First-principles data

Q: What does PBEsol give for HfO2: polar orthorhombic HfO2 with 1 N, 1 Y and 1 H added, and 1 Hf and 1 O removed, in charge state −1, structure 5f472d?
A: The energy relative to the initial configuration is -0.99 eV.

Q: What does DFT-r2SCAN give for Si: silicon with 1 N and 1 H added, and 3 Si removed, in charge state −2, structure ed9e70?
A: The energy relative to the initial configuration is -0.81 eV.